{"compound": "Au3AgSn3", "space_group": "R-3", "method": "rev-vdW-DF2", "near-Fermi-level density of states (DOS, window half-width ≈ 0.4 eV) [states/eV per atom]": 0.355}
{"compound": "ZrSSe", "space_group": "P63mc", "system": "neutral O interstitial, 24-atom cell, from the pure elements", "method": "rVV10", "defect formation enthalpy ΔH_f [eV]": -1.5}
{"compound": "(010)-oriented monoclinic Bi3AsTe3 surface", "space_group": "P21/m, monoclinic", "system": "slab thickness = 10.8 Å", "method": "HSE06", "calculated electronic band gap [eV]": 0.0}
{"compound": "rhombohedral perovskite BiAlO3", "system": "Pt at the Al position, substitution level 1/8", "method": "HSE06", "calculated widest band gap in the vicinity of the Fermi level [eV]": 1.882, "calculated gap between the highest occupied and lowest unoccupied levels [eV]": 1.537, "cell spin magnetic moment [μB]": 1, "largest atomic spin magnetic moment [μB]": 0.613}
{"compound": "(110)-oriented tetragonal TiPt2Cu surface", "space_group": "P4/mmm, tetragonal", "system": "slab thickness = 6.8 Å", "method": "HSE06", "near-Fermi-level density of states (DOS, window half-width ≈ 0.2 eV) [states/eV per atom]": 0.311}
{"compound": "cubic Mg4La4ZnCd3In4", "space_group": "P-43m, cubic", "method": "HSE06", "remark": "doubtful: the k-mesh, or the interpolation on it, may be too coarse", "mixing energy relative to MgLaZnIn and MgLaCdIn in the F-43m structure [meV per atom]": -1.873}
{"compound": "hexagonal Cu6ZnGa", "space_group": "P-6m2, hexagonal", "system": "Pd at the Cu position (site 1 of 2), substitution level 1/18", "method": "PBEsol", "near-Fermi-level density of states (DOS, window half-width ≈ 0.4 eV) [states/eV per atom]": 0.288}
{"compound": "trigonal Y3Al4Ge2", "space_group": "P31m, trigonal", "system": "neutral N in an interstitial position, calculated in a cell of 27 atoms", "method": "BEEF-vdW", "near-Fermi-level density of states (DOS, window half-width ≈ 0.4 eV) [states/eV per atom]": 0.381}
{"compound": "MgTaVO6", "space_group": "Cm", "method": "WC", "calculated electronic band gap [eV]": 2.4}
{"compound": "tetragonal VCr2Mn3", "space_group": "P4/mmm, tetragonal", "method": "HSE06", "calculated electronic band gap [eV]": 0.0}
{"compound": "(100)-oriented tetragonal PdZrAs2 surface", "space_group": "P4/nmm, tetragonal", "system": "slab thickness = 7.7 Å", "method": "r²SCAN+D3(BJ)", "surface energy [J/m^2]": 1.6}
{"compound": "(110)-oriented B2 RhGa surface", "space_group": "Pm-3m, cubic", "system": "slab thickness = 10.6 Å", "method": "r2SCAN", "mean distance to the closest neighbouring atom [Å]": 2.549, "separation of the film's two opposite outermost atomic planes [Å]": 8.803, "shortest interatomic distance d_min [Å]": 2.498}
{"compound": "(11-20)-oriented hexagonal LuTeH surface", "space_group": "P-6m2, hexagonal", "system": "slab thickness = 5.8 Å", "method": "HSE06", "calculated electronic band gap [eV]": 1.7}
{"compound": "monoclinic Sr2Ca2SnPb3Te8", "space_group": "C2/m, monoclinic", "method": "PET-OMAD-S (machine-learned potential)", "K_0 [GPa]": 39}
{"compound": "tetragonal dititanium carbide", "space_group": "I41/amd, tetragonal", "system": "Ge at the C position, substitution level 1/8", "method": "HSE06", "near-Fermi-level density of states (DOS, window half-width ≈ 0.4 eV) [states/eV per atom]": 0.365}
{"compound": "monoclinic Au2Cu3InSn6", "space_group": "Cm, monoclinic", "system": "neutral Sn vacancy (next to 4 Au and 2 Cu), calculated in a cell of 36 atoms", "method": "BEEF-vdW", "near-Fermi-level density of states (DOS, window half-width ≈ 0.4 eV) [states/eV per atom]": 0.372}